Computed values

We ran ωB97M-V//ωB97X-D3(BJ) on the gas-phase dissociation MoCp(CO)3⁻ → MoCp(CO)2⁻ + CO (remark: not checked against measurements; may be wrong, to judge by measurements) and found that its 0 K dissociation energy is 2.80 eV.